Calculated properties

At the r²SCAN level, SrYSi₃ (space group Cmcm, No. 63) shows a volume-normalised absorption cross-section of a small spherical particle in water over 400–700 nm of 17 μm²/μm³ and a volume-normalised absorption cross-section of a small spherical particle in water over 700–1350 nm of 6.3 μm²/μm³. At the r²SCAN level, Zr₂O (space group P4₂/mnm, No. 136) shows a volume-normalised absorption cross-section of a small spherical particle in water over 400–700 nm of 13 μm²/μm³ and a volume-normalised absorption cross-section of a small spherical particle in water over 700–1350 nm of 6.7 μm²/μm³. At the r²SCAN level, FeRh₆Cu (space group P4/mmm, No. 123) shows a volume-normalised absorption cross-section of a small spherical particle in water over 400–700 nm of 8.5 μm²/μm³ and a volume-normalised absorption cross-section of a small spherical particle in water over 700–1350 nm of 2.0 μm²/μm³. According to r2SCAN+rVV10, In₄Se₃S₂ (space group C2/m, No. 12) has a volume-normalised absorption cross-section of a small spherical particle in water over 400–700 nm of 7.9 μm²/μm³ and a volume-normalised absorption cross-section of a small spherical particle in water over 700–1350 nm of 19 μm²/μm³. At the r²SCAN level, FePt₂Ag (space group R3̄m, No. 166) shows a volume-normalised absorption cross-section of a small spherical particle in water over 400–700 nm of 18 μm²/μm³ and a volume-normalised absorption cross-section of a small spherical particle in water over 700–1350 nm of 4.1 μm²/μm³. According to r²SCAN, Sr2AgGa7 (space group P-4m2) has a volume-normalised absorption cross-section of a small spherical particle in water over 400–700 nm of 12 μm²/μm³ and a volume-normalised absorption cross-section of a small spherical particle in water over 700–1350 nm of 6.0 μm²/μm³. According to r²SCAN, Ba2LaAg3O6 (space group P4/mmm) has a volume-normalised absorption cross-section of a small spherical particle in water over 400–700 nm of 5.8 μm²/μm³ and a volume-normalised absorption cross-section of a small spherical particle in water over 700–1350 nm of 22 μm²/μm³. According to r²SCAN, Nb₃Rh (space group Fm3̄m, No. 225) has a volume-normalised absorption cross-section of a small spherical particle in water over 400–700 nm of 8.3 μm²/μm³ and a volume-normalised absorption cross-section of a small spherical particle in water over 700–1350 nm of 1.8 μm²/μm³.